Computed values

Formula & Symmetry & Case & Theory & Remark & Result \\
\hline
monoclinic gallium oxide & - & $\mathrm{Va_{Ga}}$-mediated $\mathrm{Mg_{Ga}}$ diffusion, path: the lowest for long-range travel along one line, charge -4 & DFT-r2SCAN & the pair may not be bound; a rival form or path lies close; it may have changed its form; not checked against measurements & hopping barrier for (001) biaxial strain of -2% 1.933 eV \\
monoclinic ordered Hf$_{0.5}$Zr$_{0.5}$O$_2$ & No. 7 & As hopping between interstitial positions, an ordered alloy, path: the lowest for long-range travel along one line, charge -1 & DFT-r2SCAN & a rival form or path lies close; it may have changed its form; not checked against measurements & hopping barrier for (001) biaxial strain of -2% 0.540 eV; hopping barrier for (001) biaxial strain of +2% 0.988 eV \\
o-hafnium oxide & No. 29 & Ni hopping between interstitial positions, path: the lowest for long-range travel along one line, charge +2 & DFT-r2SCAN & the supercell may bias an open shell's anisotropy; a doubtful electronic state; it may have changed its form; not checked against measurements & hopping barrier for (001) biaxial strain of -2% 2.301 eV \\
monoclinic zirconia & No. 14 & La hopping between interstitial positions, path: the lowest for long-range travel along one line, charge +3 & DFT-r2SCAN & a rival form or path lies close; it may have changed its form; not checked against measurements & hopping barrier for (001) biaxial strain of -2% 1.716 eV \\